First-principles data

formula	space group	system	method	remark	result
cubic BN	-	boron self-interstitial, charge -1, Cs but nearly C2v symmetry, local vibrational mode: the highest of 3, mainly a stretch of N-B	PBEsol at r²SCAN's lattice	-	ω_harm 1662 cm^-1
reaction Ru(hfac)2(CO)2(g) + CH3CH(CH3)OH(g) → Ru(s) + 2 Hhfac(g) + CH3C(CH3)O(g) + 2 CO(g)	-	Hhfac: hexafluoroacetylacetone (enol), hfac: hexafluoroacetylacetonate	rev-vdW-DF2	this method missed its lab check, putting depositions too far uphill	reaction energy (electronic) 2.65 eV; Gibbs reaction energy at 200 °C, all gases at 1 bar each -0.16 eV; Gibbs reaction energy at 300 °C, all gases at 1 bar each -0.69 eV; Gibbs reaction energy at 400 °C, all gases at 1 bar each -1.21 eV
GaAs	-	tungsten interstitial defect, net spin 1 μB at charge +1 and 0 μB at charge 0	DD-r²SCAN	-	total mass-weighted distortion ΔQ (+1/0) 2.94 amu^½ Å; maximum atomic displacement between charge states +1 and 0 0.16 Å
antiferrodistortive SrTiO3	-	copper replacing titanium, net spin 1 μB at charge +2 and 0 μB at charge +1	HSE06	depends on the cell's size; the host itself traps this carrier about as well; may include a distortion of the host itself	ε(2+/+) − Ev 0.44 eV; Ec − ε(2+/+) 2.91 eV
Si(100)-(2×1), with one Cl on each dimer atom	-	etch step Cl2(g) → Cl (held as an anion, near the surface but with no covalent bond to it) + Cl (on the site's neighbour Si and the site's own Si), with the surface's Si-Si (the named bond) parted (the first reaction of Cl2 near the Si-Si back bond of (*Ge)(*Si)SiCl2; once the site has reacted with 1 Cl2; Ge in place of one of the site's Si neighbours), 1.18 nm² cell	r²SCAN+rVV10	includes the strain of a crowded layer; its k-points omit Γ, so the gap may be too wide	vacuum-referenced highest occupied eigenvalue of the slab prior to the step -6.11 eV; energy of the lowest unoccupied state of the initial slab, referenced to vacuum -4.62 eV
OH-terminated α-cristobalite SiO2(101) with 4.9 single Si-OH groups per nm²	-	band of the O-H stretch of weakly hydrogen-bonded OH bonded to Si (the higher in wavenumber of 2 such; 3 modes per cell) at the reacting site before the step O-H* + HfI4 → O-HfI3* + HI, 1.6 nm² cell	rev-vdW-DF2	not checked against measurements	out-of-plane IR intensity per cell 8.3 km/mol
amorphous In-Ga-Zn oxide (In:Ga:Zn = 4:1:1)	-	O atom (bonded to 2 In and 1 Ga; 3.62 Å from the defect) at interstitial H (charge -1; as a hydroxyl; nearest metals Zn at 2.4 Å, In at 2.7 Å, In at 3.1 Å, Ga at 3.1 Å and Ga at 3.2 Å)	r²SCAN	not checked against measurements; a learned potential made the glass; it may ionize in a larger cell; metals trap two of the electrons, and in HSE06 such forms are almost never as stable as charge +1; includes a lasting rearrangement of the glass; without the cell's charged background, about 0.2 eV higher per unit of positive charge; with the core hole its sign may differ	initial-state O 1s core-level binding energy shift relative to the O average in the defect-free film -0.17 eV; O 1s binding energy shift in the initial-state approximation, relative to the same atom without the defect 0.07 eV
amorphous Ga-Zn oxide (Ga:Zn = 2:1)	-	O atom (bonded to 2 Ga and 1 Zn; 3.56 Å from the defect) at an O vacancy holding two H (charge 0; as two H on metals; the missing O was bonded to 2 Ga and 2 Zn; nearest metals Zn at 1.7 Å, Ga at 2.0 Å, Ga at 2.2 Å, Zn at 2.4 Å and Zn at 3.5 Å)	LAK on r²SCAN geometries	such values missed their lab check; a learned potential made the glass	¹⁷O C_Q 5.23 MHz
the reaction SiH2I2* → SiHI2* + H* on Si-terminated TaSi2(10-12) precovered with 7.9 Br per nm²	-	1.53 nm² cell	RPBE//rev-vdW-DF2	the surface itself rearranges; an adsorbed state may be short-lived; it may split as it lands; the layer has a lower arrangement that the search missed; the layer rearranges into a higher form than its reference, and a lower one may exist; may include a further rebuilding of the surface; the barrier may be far too high, as the top wasn't joined to the reactant; no saddle, as the path falls straight to the products; the reactant is unbound in this method, so this means little	energy of the highest point on the proposed path relative to the adsorbed reactant 3.43 eV
B(CH3)3 + SiH3N(CH3)2 → B(CH3)2(N(CH3)2) + SiH3CH3 ligand-transfer reaction in the gas phase	-	-	ωB97M-V//ωB97X-D3(BJ)	not checked against measurements	H(TS) − H(separated reactants) at 298 K on the singlet (S = 0) surface 80.9 kJ/mol
LaF3 (0001) surface	-	ligand transfer F* + HI → I* + HF, which hands I to a top La atom (originally bonded to 9 F), 1.33 nm² cell	r²SCAN+rVV10	not checked against measurements; other bonds change too	reaction energy from the deepest bound state found to the separated products 0.67 eV
m-HfO2	-	vacancy–zirconium complex (v_O–Zr_Hf), charge -1, spin 1/2, on the O site with 4 Hf at a mean 2.20 Å, about C1 symmetry, nucleus: Hf with 7 O at 2.04 to 2.25 Å, 5.74 Å from the atom with the most spin	PBEsol on HSE06 geometries	-	N↑ − N↓ in the atom's Voronoi cell 0.012 electrons
amorphous Ga-Zn oxide (Ga:Zn = 1:2)	-	H atom (neighbours Ga at 1.54 Å (which has 3 O); nearest O at 2.77 and 2.82 Å) at an O vacancy holding one H (charge -1; as H on metal; the missing O was bonded to 3 Ga; nearest metals Ga at 1.5 Å, Ga at 1.9 Å, Ga at 2.0 Å, Zn at 2.5 Å and Zn at 3.4 Å)	LAK on r²SCAN geometries	such values missed their lab check, which had only other elements; a learned potential made the glass; it may ionize in a larger cell; metals trap two of the electrons, and in HSE06 such forms are almost never as stable as charge +1	C_Q(²H) 0.082 MHz; asymmetry parameter η of the electric field gradient tensor 0.02
a free-standing (210) film of 12 cation layers cut from antipolar orthorhombic (Pbca) ZrO2	-	indexed on a 10.1 × 5.3 × 5.1 Å cell, bare	one-shot HSE06 on r²SCAN+rVV10 orbitals and geometries	not checked against measurements	surface energy γ (mean of both faces) 1.51 J/m^2; ΔE vs. bulk monoclinic (P21/c) 344.5 meV per cation; energy of the parent bulk crystal relative to the bulk monoclinic (P21/c) phase 54.5 meV per cation
amorphous InGaZnO4 surface model (OH coverage = 6.9 nm⁻²)	-	gain peak (mostly the O-H stretch of OH bonded to Hf and In) in the infrared difference spectrum (after less before, reacting groups only, field normal to the surface, 20 cm-1 line width) of the step O-HfCl3* + H2O → O-HfCl2(OH)* + HCl (earlier: HfCl4 binds at O-H and loses Cl as HCl), 1.2 nm² cell	r²SCAN+rVV10	such values missed their lab check in r2SCAN+rVV10; one small patch, and a learned potential made the glass; other bonds also changed, which the equation doesn't show; the product may have lower forms	harmonic vibrational wavenumber ν̃ 3757 cm^-1
initially bare Rh(100), after adsorbing 27.9 H per nm²	-	1.15 nm² cell	r²SCAN+rVV10	from a provisional projection; its electronic state is in doubt; r2SCAN+rVV10's magnetism here may be an artefact	mean ICOHP per H–Rh bond, added H with 2 Rh neighbours -2.07 eV; average H–Rh ICOBI of added H atoms coordinated to 2 Rh 0.32
the reactant complex of the gas-phase protolysis PtF6 + (CH3)2NNH2 → Pt(CH3N(CH3)NH)F5 + HF	-	triplet	ωB97X-D3(BJ)	-	Pt–F distance (bond broken in the reaction) 1.96 Å; Mayer bond order (MBO) of the Pt–F bond cleaved during the reaction 0.57; H–N distance (bond broken in the reaction) 1.04 Å; Mayer bond order (MBO) of the H–N bond cleaved during the reaction 0.89; d(Pt–N) for the bond formed by the reaction 3.46 Å; MBO of the Pt–N bond that forms in the reaction 0.02
A-type La2O3	-	yttrium–hafnium complex (Y_La–Hf_La), charge 0, spin 1/2, about C1 symmetry, nucleus: Y with 5 O at 2.22 to 2.43 Å, part of the defect, 3.58 Å from the atom with the most spin	HSE06	-	N↑ − N↓ in the atom's Voronoi cell 0.066 electrons; l = 0 projected spin population in the atom's PAW sphere 0.001 electrons; p-projected spin magnetization within the atom's PAW sphere 0.008 electrons; Nd↑ − Nd↓ in the atom's PAW sphere 0.039 electrons; f-orbital spin population in the atom's PAW sphere 0.003 electrons
In-Ga-Zn oxide (amorphous, 2:1:1 metal atomic ratio)	-	Ga atom (bonded to 4 O; 3.97 Å from the defect) at interstitial H (charge +1; as a hydroxyl; nearest metals Ga at 2.3 Å, In at 2.6 Å, In at 2.8 Å, Ga at 3.1 Å and In at 3.2 Å)	r²SCAN	such values missed their lab check; a learned potential made the glass; includes a lasting rearrangement of the glass	⁷¹Ga quadrupolar coupling constant C_Q 21.6 MHz; asymmetry parameter η of the electric field gradient tensor 0.71
H-terminated Si0.5Ge0.5(100)-(2×1) with one H per dimer atom	-	etch step (*Si)GeF3 + HF(g) + H2O(g) → *SiH + GeF4(g) + H2O(g) (HF breaking the last Ge-Si back bond, with H2O as the proton's relay; once the site has reacted with 2 HF), at the Ge that starts bonded to F at 1.73, F at 1.75, F at 1.75 and Si at 2.39 Å, whose 2.39 Å bond breaks, 1.22 nm² cell	r²SCAN+rVV10	its k-points omit Γ, so the gap may be too wide; one random arrangement of the alloy	vacuum-referenced highest occupied eigenvalue of the slab prior to the step -5.65 eV; energy of the lowest unoccupied state of the initial slab, referenced to vacuum -3.84 eV
Hf0.25Zr0.75O2:Sr (Pca2₁, 3.12% cation-site substitution, 1.56% of O sites vacant for charge balance)	-	stress-free, one quasi-random Zr24Hf7SrO63 cell, uniform polarization reversal with oxygen crossing the cation planes, through Pbcm	r²SCAN	not checked against measurements	energy barrier for polarization reversal 146.5 meV per formula unit; total energy change on polarization reversal with the dopant configuration frozen 0.4 meV per formula unit; spontaneous polarization Ps (half the switched charge along c) 66.0 μC cm⁻²
amorphous HfSiO4	-	reaction Hf-O + H2S → Hf-SH + H-O of one molecule with one Hf-O bond, at one 2.02 Å bond picked as typical, with the attacked Hf bonded to 6 O, and the leaving O to 3 Hf at angles of 113° and 147° to the bond, in the product	r²SCAN+rVV10	a learned potential made the glass; other bonds change too; the attacked bond doesn't fully break	distance between the attacked Hf and the leaving O 2.50 Å; Hf–S_mol distance at the attacked Hf 2.69 Å; S(molecule)–H(transferred) distance 2.63 Å; O···H distance (leaving atom to transferred atom) 0.98 Å
rutile (TiO2)	-	hydrogen–gallium complex (H_i–Ga_Ti), charge 0, atom: O with 1 H at 0.98 Å, 1 Ga at 2.03 Å and 2 Ti at 2.13 to 2.14 Å, 1.0 Å from the defect	r²SCAN	-	ground-state Bader charge of O -1.30 e; Δq_Bader(O) relative to the pristine bulk -0.13 e
crystalline Ni	Fm-3m	etch reaction Ni(s) + 2 HCl(g) + 2 pyridine(g) → NiCl2(py)2(g) + H2(g) (py = pyridine)	rev-vdW-DF2//r²SCAN+rVV10	only r2SCAN+rVV10 has a lab check's verdict; a structure isn't fully relaxed; another spin state is close in energy	overall reaction energy, normalised to the number of atoms removed -0.77 eV